formula  symmetry  system  functional  result
PtPd₃P  C2/m  zinc-for-platinum substitution (Zn_{Pt}), 1 in 6  SG4  density of states within about 0.4 eV of the Fermi level 0.441 states/eV per atom
Ag₃In₂GaSe₆  C2/m  -  HSE  density of states within about 0.4 eV of the Fermi level 0.202 states/eV per atom
ZrAl₃  C2/m  neutral interstitial hydrogen (Hᵢ), 32-atom cell  LDA  density of states within about 0.4 eV of the Fermi level 0.261 states/eV per atom
Mo₇Cr  R3̄m  neutral molybdenum vacancy (V_{Mo}) (site 1 of 3), 32-atom cell  LDA  density of states within about 0.4 eV of the Fermi level 0.742 states/eV per atom
IrRhSn  Pnma  -  SCAN  density of states within about 0.4 eV of the Fermi level 0.599 states/eV per atom
Ca3RhZn3  P-1  Ga substituting for Zn (3-fold site), 1 in 12  TASK  density of states within about 0.4 eV of the Fermi level 0.511 states/eV per atom
Pt6Ag2Zn  Fmmm  -  HISS  density of states within about 0.4 eV of the Fermi level 0.488 states/eV per atom
AuAg3In2  P3m1  Cd substituting for Ag (site 4 of 6), 1 in 24  GGA-PBEsol  density of states within about 0.4 eV of the Fermi level 0.327 states/eV per atom
Ti₂TaCu₆  P6/mmm  lithium-for-copper substitution (Li_{Cu}), 16.7% Li  r²SCAN+SOC  density of states within about 0.4 eV of the Fermi level 0.573 states/eV per atom
AgSn₂  I4/mmm  -  LDA  density of states within about 0.4 eV of the Fermi level 0.393 states/eV per atom
AuCu2Zn  Pmmm  Ag substituting for Cu, 1 in 16  GGA-PBEsol  density of states within about 0.4 eV of the Fermi level 0.285 states/eV per atom
Cr₂MoAu₁₂  I4/m  -  r²SCAN  density of states within about 0.4 eV of the Fermi level 0.514 states/eV per atom; spin polarisation near the Fermi level 43.89 %; largest spin moment on one atom 3.879 μB; energy of mixing from CrAu4 and MoAu4 in the I4/m structure -27.94 meV/atom